Computed values

## tetragonal La5AgS8 (lanthanum silver sulfide) (I-4), biaxially strained by +1.6% in the (100) plane
HSE results
remark: doubtful
direction-averaged hole mass mh (harmonic mean): 1.062 m_0

## rhombohedral HgKN3O6 (R3)
GGA-PBEsol results
direction-averaged hole mass mh (harmonic mean): 1.408 m_0

## trigonal FeCaRbCsH6 (P3m1)
GGA-PBEsol results
remark: doubtful
direction-averaged hole mass mh (harmonic mean): 3.966 m_0

## monoclinic LuInCl6 (lutetium indium chloride) (C2/m)
r²SCAN+D3(BJ) results
remark: doubtful
direction-averaged hole mass mh (harmonic mean): 1.622 m_0

## delafossite AlAgO2 (R-3m), -0.75% uniaxial strain parallel to [11-20]
HLE16 results
remark: doubtful
direction-averaged hole mass mh (harmonic mean): 1.827 m_0

## triclinic C4H6Cl10Si4 (P-1)
rVV10 results
direction-averaged hole mass mh (harmonic mean): 1.803 m_0

## trigonal KCsTeSe (P3m1), +2.4% uniaxial strain parallel to [11-20]
WC results
direction-averaged hole mass mh (harmonic mean): 1.801 m_0

## enargite-type Cu3PSe4, under biaxial strain of -3% in the (001) plane, other dimensions fixed
GGA-PBEsol results
remark: doubtful: the gap is so narrow that the bands may be inverted
direction-averaged hole mass mh (harmonic mean): 0.141 m_0